crystal	space group	case	method	remark	result	expt.
Cs2MnF2Br4	I4/mmm	-	DD-RSH-CAM	-	calculated band gap 1.33 eV	-
tetragonal Co$_2$Fe$_2$PtNi$_3$	I4mm	-	PET-OMat-S (machine-learned potential)	-	elastic constant C44 120.2 GPa; Poisson's ratio (Hill average) 0.286; longitudinal speed of sound in a polycrystal 5.296 km/s; transverse speed of sound in a polycrystal 2.900 km/s; elastic Debye temperature 423.8 K	-
monoclinic Pd$_2$NiSi$_4$	C2/m	+1.6% uniaxial strain along [100]	HSE06 hybrid DFT	-	calculated band gap 0.00 eV	-
orthorhombic Lu$_2$Al$_3$P$_3$S$_3$	Pmm2	-	r2SCAN meta-GGA	-	energy of formation -1.22 eV/atom	-
monoclinic Rb$_3$NaAu$_2$As$_2$	Pm	-	r2SCAN meta-GGA	-	energy of formation -0.58 eV/atom	-
CaInI3	R3m	-	AM05	-	mean electron mass 0.73 m_e	-
monoclinic Ni$_3$Pd$_2$Al	C2/m	-	r2SCAN meta-GGA	-	volume 12.4 Å³/atom	-
orthorhombic AgC$_2$N$_3$	Cmcm	+2% uniaxial strain along [001]	LAK	doubtful	hole mass (harmonic mean over directions) 1.234 m_e	-
Ga2NP	Pmn21	-	r2SCAN meta-GGA	-	volume 15.4 Å³/atom	-
monoclinic SrY$_2$S$_4$	P2/m	-	HSE06 hybrid DFT	-	density 3.453 g/cm³; mean distance to the nearest neighbour 2.756 Å; lattice constant a 6.778 Å; lattice constant b 4.026 Å; lattice constant c 7.270 Å; β of the conventional cell 107.4 °	SrY2S4 (Th3P4 type, I-43d): density 4.25 g/cm³ (X-ray density)
monoclinic MgMoS$_4$	P2/c	-	MN12-SX	-	calculated band gap 0.00 eV	-
orthorhombic Pb$_2$Si$_2$CGe$_3$	Cmm2	-	DFT (PBEsol)	-	volume 22.6 Å³/atom	-